First-principles data

Si: silicon with 1 Al, 1 Si and 1 H added, in charge state +2, structure 264d0d by DFT-r2SCAN => ΔE vs. initial structure -0.90 eV